Simulation summary

Within r²SCAN+rVV10, the point defect Ni_Cu in cubic intermetallic YbPdCu4 (F-43m, no. 216) (1 in 16) is found to have a substitution energy of 0.0 eV. Within r²SCAN+SOC, the point defect Ca_Ba (site 2 of 2) in 9R-BaRuO3 (1 in 6) (remark: doubtful: it includes the strain energy of another functional's geometry) is found to have a substitution energy of 0.9 eV. Within LDA, Br substituting for Se (site 2 of 4) in In5Ga3Se4S4 (P1) (1 in 8) (remark: doubtful: it includes the strain energy of another functional's geometry) is found to have a substitution energy of 0.5 eV. Within LDA, the point defect Be_Co in delafossite PdCoO2 (1 in 7) (remark: doubtful: it includes the strain energy of another functional's geometry) is found to have a substitution energy of -2.5 eV. The point defect Sn_Zn in monoclinic intermetallic Mg6ZnAl (C2/m, no. 12) (1 in 4) was studied in r2SCAN (remark: doubtful), where its substitution energy equals 0.1 eV. The point defect In_Mg (site 2 of 2) in tetragonal intermetallic Mg2ZrFeRh4 (P4/mmm, no. 123) (1 in 8) was studied in MACE-MPA-0 (machine-learned potential), where its substitution energy equals 0.2 eV. Cl substituting for Br in KHBr2 (I4/mcm) (1 in 16) was studied in r²SCAN+rVV10, where its substitution energy equals -0.4 eV. Within AM05, the point defect Nb_Pt in B20 PtAl (P213, no. 198) (1 in 16) (remark: doubtful: it includes the strain energy of another functional's geometry) is found to have a substitution energy of 3.1 eV. Cl substituting for Te (site 1 of 3) in MgCd5Te6 (P-4m2) (1 in 12) was studied in HSE06 (remark: doubtful: it includes the strain energy of another functional's geometry), where its substitution energy equals 0.9 eV. Within PET-OMat-S (machine-learned potential), the point defect Ni_Cu in rhombohedral intermetallic Sc4Rh2AuCu (R-3m, no. 166) (1 in 4) is found to have a substitution energy of -0.4 eV. Within PBEsol, the point defect Se_Ti in orthorhombic BaTiO3 (1 in 6) is found to have a substitution energy of 7.5 eV. The point defect P_Se (site 2 of 3) in orthorhombic Pb3SnSSe3 (Pmm2, no. 25) (1 in 12) was studied in HSE06 (remark: doubtful: it includes the strain energy of another functional's geometry), where its substitution energy equals 1.8 eV. Within PBEsol, the point defect P_Ge in orthorhombic ordered Si0.5Ge0.5 (Pnnm, no. 58) (1 in 16) is found to have a substitution energy of 0.4 eV. Within HSE06, the point defect Cd_Y in tetragonal YB4 (yttrium boride) (P4/mbm, no. 127) (1 in 8) is found to have a substitution energy of 5.1 eV. Within HSE06, the point defect Zn_Al (next to 12 Sc) in monoclinic intermetallic Sc5Al3 (C2/m, no. 12) (1 in 12) is found to have a substitution energy of 0.6 eV. The point defect Fe_Mn in tetragonal intermetallic TaNbMoMn (P4mm, no. 99) (1 in 8) was studied in SevenNet-l3i5 (machine-learned potential), where its substitution energy equals -0.2 eV. The point defect Ir_Sn in A15 Mo3Sn (Pm-3n, no. 223) (1 in 8) was studied in r2SCAN, where its substitution energy equals -0.4 eV. The point defect Zr_Nb (site 2 of 5) in trigonal TiNb5Al2C4 (titanium niobium aluminum carbide) (P3m1, no. 156) (1 in 20) was studied in r2SCAN, where its substitution energy equals -0.2 eV. Within PBEsol, the point defect Pb_Ga in tetragonal intermetallic TiCoPdGa (I-4m2, no. 119) (1 in 8) is found to have a substitution energy of 2.0 eV. The point defect Se_S (site 2 of 3) in hexagonal Y3CuGeS7 (P63, no. 173) (1 in 28) was studied in PBEsol, where its substitution energy equals 0.5 eV. The point defect Bi_Sb (site 2 of 4) in rhombohedral In3Ga2PSb4 (R3m, no. 160) (1 in 16) was studied in r²SCAN+SOC (remark: doubtful: it includes the strain energy of another functional's geometry), where its substitution energy equals 0.4 eV. Au substituting for Cd in BeCd4Te5 (I-4) (1 in 12) was studied in PET-OMat-S+D3(BJ) (machine-learned potential), where its substitution energy equals 1.1 eV. Within rev-vdW-DF2, the point defect Si_As (5-fold site) in orthorhombic La2Pd4GeAs3 (C222, no. 21) (1 in 9) (remark: doubtful: it includes the strain energy of another functional's geometry) is found to have a substitution energy of 0.0 eV. Within HSE06, the point defect As_Te in trigonal Pb2CdSeTe2 (P-3m1, no. 164) (1 in 8) (remark: doubtful: it includes the strain energy of another functional's geometry) is found to have a substitution energy of 1.6 eV.